compound	system	method	remark	adsorption energy E_ads prior to reaction, with negative values for exothermic adsorption [eV]	overall reaction energy, separated reactants to separated products [eV]	energy change from the separated reactants to the products as adsorbed, desorption not included [eV]	energy change on desorption of the gaseous product [eV]
hydroxyl-terminated monoclinic-phase HfO₂(001) carrying 7.6 bridging OH groups per nm²	etch step *Hf + *OH + HI(g) → *Hf-I + H2O(g) (HI turning OH into H2O), 1.06 nm^2 surface supercell	HSE06-D3(BJ)//r2SCAN+rVV10	not checked against measurements	-0.56	-0.03	-1.16	1.14